crystal; space group; case; functional; remark; result
SiC; F-43m; 90° Shockley partial, Burgers vector 1/6⟨112⟩, line along ⟨110⟩, glide plane (111), core structure: glide set, with the single-period reconstruction, dipole array with cores 15 Å apart; dielectric-dependent r²SCAN hybrid on r²SCAN geometries; the same calculation in HSE06 missed its lab check; "highest filled level above the bulk valence band (over both cores, with a bulk gap of 2.6 eV) 0.56 eV; lowest empty level above the bulk valence band (over both cores, with a bulk gap of 2.6 eV) 2.65 eV"
cubic carbon (C); Fd-3m, No. 227; interstitial Frank partial, Burgers vector 1/3⟨111⟩, line along ⟨110⟩, fault plane (111), core structure: 5/7 ring, with every atom fourfold, dipole array with cores 13 Å apart; dielectric-dependent r²SCAN hybrid on r²SCAN geometries; the same calculation in HSE06 missed its lab check; "highest filled level above the bulk valence band (with a bulk gap of 5.59 eV) 0.14 eV; lowest empty level above the bulk valence band (with a bulk gap of 5.59 eV) 4.52 eV"